DFT results

At the HSE06 with spin-orbit coupling level, trigonal HfPdS₂ (P3m1) shows a minimum direct gap minus fundamental gap from HSE06 with spin-orbit coupling of 0.04 eV and a decrease in the HSE06 bandgap on including SOC of 0.06 eV. At the DFT (r2SCAN) level, monoclinic Ta₇PbO₁₉ (C2) shows a G-modulus of 55 GPa and a Young's modulus (Y) of 150 GPa. According to DFT (r2SCAN), cubic GaRuSc₂(110) surface (Fm3̄m) (remark: on (110), C next to Sc, H to Ru and Sc) has a r2SCAN E_act for surface dissociation of CH₄ (gas-phase initial state) of 0.35 eV, an E_a(CH₄* dissociation, r2SCAN) of 0.50 eV and a CH₄ dissociation TS energy (r2SCAN) of 0.35 eV. At the DFT (r2SCAN) level, tetragonal Co₂CaSi₂ (I4/mmm) shows a mass density of 4.81 g/cm³, an energy above the convex hull of competing phases of -48 meV atom⁻¹, an atomisation energy per atom of 4.72 eV/atom and a DOS at E_F of 0.32 per eV per atom. According to HSE06+D3, triclinic Hg₃B₂F₁₂ (P1̄) has a ΔH_f of -2.2 eV/atom. At the HSEsol level, Ca2PdSn(SO4)6 (R3) shows a calculated band gap of 3.0 eV. At the r²SCAN+rVV10 level, Cs2ZnTe2 (C2/m) shows a B_0 of 12 GPa. According to DFT (r2SCAN), orthorhombic Hf₂N (Pnnm) has a ΔH_f of -1.4 eV/atom. According to r²SCAN+rVV10, tetragonal Au₂SrO₄ (P4₂/mmc) has a magnetic moment of 0.0 μ_B/atom. At the DFT (r2SCAN) level, KSc17Se25 (P1) shows a volume of 26 Å3/atom. At the r²SCAN+rVV10 level, monoclinic ZnMg₄O₅(100) surface (C2/c) shows a valence band maximum below the vacuum level of 4.8 eV. At the hybrid DFT (HSE06) level, Ag2MgSiSe3S (Cm) shows a calculated E_g (direct) of 2.02 eV and a calculated electronic band gap E_g with SOC included of 1.94 eV. At the PBE0 level, monoclinic Al₂₃GdSi₆O₄₈ (Pm) shows a ΔH_f of -3.1 eV/atom. At the r²SCAN+U level, triclinic TaScMn₂O₆ (P1) shows a ΔH_f of -2.9 eV/atom. At the DFT (r2SCAN) level, orthorhombic TiTm₂O₅ (Pnma) shows a volume of 13 Å3/atom. According to DFT (PBEsol), monoclinic Pt₂GeSi(001) surface (P2₁/m) has a work function Φ of 4.7 eV. At the derived from HSE06, and from the study of doping limits (r²SCAN, against HSE06's band edges) level, tetragonal In₃Cd₂Cu₃Si₄S₁₆ (P4̄) shows an energy difference between the n-type and p-type doping limits of 0.86 eV. At the DFT (r2SCAN) level, rhombohedral MgLiSiS(0001) surface (R3̄m) shows a specific surface energy of 0.4 J m⁻². At the DFT (r2SCAN) level, monoclinic Al₂SrO₄(110) surface shows a specific surface energy of 1.5 J m⁻². According to DFT (r2SCAN), triclinic V₈Sn₂PaGdO₂₈ (P1̄) (remark: the magnetic order is undecided) has a magnetic moment of 0.2 μ_B/atom. According to hybrid DFT (HSE06), triclinic V₁₀HfO₂₇ (P1) has a magnetic moment of 0.0 μ_B/atom. At the DFT (r2SCAN) level, Ni2PdIrO8 (Cmm2) shows a ΔH_f of -0.8 eV/atom. According to r²SCAN+rVV10, monoclinic Y₂Se₃ (C2/m) has a static dielectric constant for point-charge screening of 15.3. According to DFT (r2SCAN), NaYSiO4 (Pnma) has a mass density of 3.70 g/cm³, an energy above the convex hull of competing phases of -32 meV atom⁻¹ and an atomisation energy per atom of 6.24 eV/atom. At the r²SCAN+U+rVV10 level, rhombohedral RbFeC₂O₆ (R3) shows a B_0 of 51 GPa. According to DFT (r2SCAN), the (121) surface of Ba6Al2Te3O18 (Immm) (remark: perhaps lowered by a distortion) has a specific surface energy of 0.9 J m⁻². According to hybrid DFT (HSE06), orthorhombic GaMg₂NaTe₄ (Pnma) has a calculated band gap of 2.4 eV. At the DFT (LDA) level, monoclinic Zr₉N₁₁ (P2/m) (compare: mixture) shows a DFT-LDA atomic volume of 13.53 Å3/atom and an E_form calculated within the LDA of -1.865 eV/atom. At the r²SCAN+U level, Ti9V15O56 (R3) (remark: the magnetic order is undecided) shows a magnetic moment of 0.0 μ_B/atom. At the DFT (r2SCAN) level, trigonal Zn₂CuErO₄(101̄0) surface (P3̄m1) shows a specific surface energy of 1.0 J m⁻². At the DFT (r2SCAN) level, triclinic AlSc₂Rb₃F₁₂ (P1̄) (NSP calculation) shows a volume of 16 Å3/atom. According to r²SCAN+rVV10, trigonal Sc₂₇KAs₂₄Te₆ (P31m) has a weighted surface energy of the Wulff shape of 0.45 J m⁻², an area fraction of the dominant facet family in the Wulff shape of 60 %, an equilibrium morphology flatness of 3.66, an elongation of the Wulff shape of 1 and an E_form (5 nm NP) of -1.420 eV/atom.